First-principles data

We ran GAM on Cu<sub>2</sub>HgGeSe<sub>2</sub>Te<sub>2</sub> (No. 38) (ε_[100] = +1.2%, uniaxial) and found that its strain-induced change in total energy is 0.511 meV/atom and its uniaxial stress σ (positive in tension) is 0.559 GPa.
When Ga<sub>7</sub>N<sub>2</sub>P<sub>2</sub>As<sub>3</sub> (No. 160) (shear strain of +2.4% between the [0001] and [1-100] directions) is calculated with GGA-PBEsol, the strain-induced change in total energy is 1.432 meV/atom and the shear stress τ is 1.033 GPa.
When Ti<sub>2</sub>CuAl (No. 11) (ε_[100] = +2.4%, uniaxial) is calculated with PET-MAD-S 1.6 (machine-learned potential), the strain-induced change in total energy is 1.732 meV/atom and the uniaxial stress σ (positive in tension) is 1.552 GPa.
When Sn<sub>2</sub>Ge<sub>3</sub>SSe<sub>4</sub> (No. 160) (-1.2% (10-10) biaxial strain) is calculated with r²SCAN, the strain-induced change in total energy is 1.285 meV/atom and the mean in-plane stress σ<sub>∥</sub> (positive = tensile) is -0.587 GPa.
We ran r²SCAN on Ag<sub>2</sub>O<sub>3</sub> (No. 43) (-1% (100) biaxial strain) and found that its strain-induced change in total energy is 1.532 meV/atom and its mean in-plane stress σ<sub>∥</sub> (positive = tensile) is -1.812 GPa.
When TaRu2In (Fm-3m) (+4.5% shear strain between [110] and [001]) is calculated with HSE, the strain-induced change in total energy is 14.49 meV/atom and the shear stress τ is 6.534 GPa.
When Hg<sub>2</sub>Be<sub>2</sub>SeTe<sub>3</sub> (No. 156) (+2.4% biaxial strain in (10-10), no Poisson relaxation) is calculated with r2SCAN-L, the strain-induced change in total energy is 10.83 meV/atom and the mean in-plane stress σ<sub>∥</sub> (positive = tensile) is 2.546 GPa.
We ran r²SCAN on Ga4AlInN6 (R3) (+2% biaxial strain in the (11-20) plane, other dimensions held) and found that its strain-induced change in total energy is 12.30 meV/atom and its mean in-plane stress σ<sub>∥</sub> (positive = tensile) is 8.203 GPa.
We ran PET-OMat-S (machine-learned potential) on Ti<sub>2</sub>GaN MAX phase (ε_[0001] = +1.5%, uniaxial) and found that its strain-induced change in total energy is 2.072 meV/atom and its uniaxial stress σ (positive in tension) is 3.257 GPa.
When C<sub>5</sub>H<sub>4</sub>N<sub>2</sub>O<sub>2</sub> (No. 11) (ε_[010] = -3%, uniaxial) is calculated with rVV10, the strain-induced change in total energy is 0.735 meV/atom and the uniaxial stress σ (positive in tension) is -0.862 GPa.
We ran MACE-MPA-0 (machine-learned potential) on Sc<sub>5</sub>AlGaN<sub>7</sub> (No. 160) (-1.5% biaxial strain in (0001), no Poisson relaxation) and found that its strain-induced change in total energy is 8.539 meV/atom and its mean in-plane stress σ<sub>∥</sub> (positive = tensile) is -8.771 GPa.
When bcc Nb (ε_[001] = -3%, uniaxial) is calculated with ADP (force field), the strain-induced change in total energy is 7.746 meV/atom and the uniaxial stress σ (positive in tension) is -4.379 GPa.
We ran PET-OMat-S (machine-learned potential) on antiferroelectric PbZrO<sub>3</sub> (+1% (001) biaxial strain) and found that its strain-induced change in total energy is 1.833 meV/atom and its mean in-plane stress σ<sub>∥</sub> (positive = tensile) is 1.927 GPa.
When Mn<sub>4</sub>N (No. 221) (+1.5% (110) biaxial strain) is calculated with GGA-PBEsol (remark: doubtful: the run may have ended in a false, metastable or unconverged electronic or spin state), the strain-induced change in total energy is 7.250 meV/atom and the mean in-plane stress σ<sub>∥</sub> (positive = tensile) is 7.332 GPa.
We ran PET-OMAD-S (machine-learned potential) on Sc<sub>5</sub>Ag<sub>4</sub>Zn (No. 123) (ε_[110] = -1.5%, uniaxial) and found that its strain-induced change in total energy is 1.202 meV/atom and its uniaxial stress σ (positive in tension) is -1.331 GPa.
We ran GGA-PBEsol on a two-dimensional (2D) nanosheet of SnZnSe<sub>2</sub> (biaxially strained in plane by +1.2%) and found that its strain-induced change in total energy is 2.036 meV/atom and its average in-plane stress σ<sub>2D</sub> (+ tensile, − compressive) is 0.890 N/m.